Computed values

When Hf$_2$MnFe$_5$B$_2$ in No. 127 is calculated with r²SCAN, the average partial charge on hafnium by Bader partitioning is 1.57 e, the average partial charge on manganese by Bader partitioning is 0.20 e, the average partial charge on iron by Bader partitioning is -0.29 e and the average partial charge on boron by Bader partitioning is -0.95 e.
We ran r²SCAN on Bi3HfNbO9 in P21 and found that its average partial charge on bismuth by Bader partitioning is 1.98 e, its average partial charge on hafnium by Bader partitioning is 2.70 e, its average partial charge on niobium by Bader partitioning is 2.83 e and its average partial charge on oxygen by Bader partitioning is -1.28 e.
When ordered MoSe$_{1.5}$S$_{0.5}$ in No. 187 is calculated with r2SCAN+rVV10, the average partial charge on molybdenum by Bader partitioning is 1.12 e, the average partial charge on selenium by Bader partitioning is -0.52 e and the average partial charge on sulfur by Bader partitioning is -0.68 e.
We ran r2SCAN+rVV10 on C$_8$H$_{21}$O$_4$PS in No. 2 and found that its average partial charge on carbon by Bader partitioning is -0.36 e, its average partial charge on hydrogen by Bader partitioning is 0.08 e, its average partial charge on phosphorus by Bader partitioning is 2.74 e, its average partial charge on oxygen by Bader partitioning is -1.40 e and its average partial charge on sulfur by Bader partitioning is 4.01 e.
We ran r²SCAN on La$_2$Pd$_4$In$_5$ in No. 69 and found that its average partial charge on lanthanum by Bader partitioning is 1.56 e, its average partial charge on palladium by Bader partitioning is -0.85 e and its average partial charge on indium by Bader partitioning is 0.06 e.
We ran r²SCAN on YHf$_4$Ir$_5$ in No. 123 and found that its average partial charge on yttrium by Bader partitioning is 1.68 e, its average partial charge on hafnium by Bader partitioning is 1.80 e and its average partial charge on iridium by Bader partitioning is -1.78 e.
When Sr$_2$Pd$_2$Au$_{15}$ in No. 166 is calculated with r²SCAN, the average partial charge on strontium by Bader partitioning is 1.51 e, the average partial charge on palladium by Bader partitioning is -0.04 e and the average partial charge on gold by Bader partitioning is -0.20 e.
We ran r²SCAN on ordered Ga$_{0.25}$Al$_{0.75}$ in No. 47 and found that its average partial charge on gallium by Bader partitioning is -0.70 e and its average partial charge on aluminum by Bader partitioning is 0.23 e.
We ran r2SCAN+rVV10 on PtSnS$_3$ in No. 62 and found that its average partial charge on platinum by Bader partitioning is 0.53 e, its average partial charge on tin by Bader partitioning is 1.08 e and its average partial charge on sulfur by Bader partitioning is -0.54 e.
We ran r²SCAN on Cu$_4$Al in No. 11 and found that its average partial charge on copper by Bader partitioning is -0.41 e and its average partial charge on aluminum by Bader partitioning is 1.66 e.
When RbICl$_4$ in No. 140 is calculated with r2SCAN+rVV10, the average partial charge on rubidium by Bader partitioning is 0.87 e, the average partial charge on iodine by Bader partitioning is 1.19 e and the average partial charge on chlorine by Bader partitioning is -0.52 e.
We ran r²SCAN on V$_2$Mo$_3$Cr in No. 65 and found that its average partial charge on vanadium by Bader partitioning is 0.66 e, its average partial charge on molybdenum by Bader partitioning is -0.49 e and its average partial charge on chromium by Bader partitioning is 0.14 e.
We ran r²SCAN on rock-salt ZnO in Fm-3m and found that its average partial charge on zinc by Bader partitioning is 1.34 e and its average partial charge on oxygen by Bader partitioning is -1.34 e.
We ran r²SCAN on V2Pd5Au in Pbam and found that its average partial charge on vanadium by Bader partitioning is 1.26 e, its average partial charge on palladium by Bader partitioning is -0.39 e and its average partial charge on gold by Bader partitioning is -0.56 e.
We ran r²SCAN on abhurite (Sn$_{21}$O$_6$(OH)$_{14}$Cl$_{16}$) and found that its average partial charge on tin by Bader partitioning is 1.40 e, its average partial charge on oxygen by Bader partitioning is -1.30 e, its average partial charge on hydrogen by Bader partitioning is 0.60 e and its average partial charge on chlorine by Bader partitioning is -0.73 e.
When PdNb$_4$Se$_8$ in No. 194 is calculated with r²SCAN, the average partial charge on palladium by Bader partitioning is 0.25 e, the average partial charge on niobium by Bader partitioning is 1.44 e and the average partial charge on selenium by Bader partitioning is -0.75 e.
When LaPd$_3$As$_2$ in No. 12 is calculated with r²SCAN, the average partial charge on lanthanum by Bader partitioning is 1.65 e, the average partial charge on palladium by Bader partitioning is -0.28 e and the average partial charge on arsenic by Bader partitioning is -0.40 e.
We ran r²SCAN on LaCeMg$_2$Hg$_4$ in No. 166 and found that its average partial charge on lanthanum by Bader partitioning is 1.45 e, its average partial charge on cerium by Bader partitioning is 1.44 e, its average partial charge on magnesium by Bader partitioning is 1.41 e and its average partial charge on mercury by Bader partitioning is -1.42 e.
When C1b MnAuSb is calculated with r²SCAN, the average partial charge on manganese by Bader partitioning is 0.99 e, the average partial charge on gold by Bader partitioning is -1.05 e and the average partial charge on antimony by Bader partitioning is 0.06 e.
When ordered Ba$_{0.25}$Sr$_{0.75}$Zn$_2$ in No. 156 is calculated with r²SCAN, the average partial charge on barium by Bader partitioning is 0.99 e, the average partial charge on strontium by Bader partitioning is 1.24 e and the average partial charge on zinc by Bader partitioning is -0.59 e.
We ran r2SCAN+rVV10 on RbInGeTe$_3$ in No. 63 and found that its average partial charge on rubidium by Bader partitioning is 0.80 e, its average partial charge on indium by Bader partitioning is 0.77 e, its average partial charge on germanium by Bader partitioning is 0.50 e and its average partial charge on tellurium by Bader partitioning is -0.69 e.
When Ti$_3$PdC in No. 140 is calculated with r²SCAN, the average partial charge on titanium by Bader partitioning is 1.46 e, the average partial charge on palladium by Bader partitioning is -2.15 e and the average partial charge on carbon by Bader partitioning is -2.24 e.
We ran r²SCAN on Ta$_6$Cr$_7$ in No. 166 and found that its average partial charge on tantalum by Bader partitioning is 0.43 e and its average partial charge on chromium by Bader partitioning is -0.37 e.
We ran r²SCAN on YPdSn in No. 189 and found that its average partial charge on yttrium by Bader partitioning is 1.65 e, its average partial charge on palladium by Bader partitioning is -0.90 e and its average partial charge on tin by Bader partitioning is -0.75 e.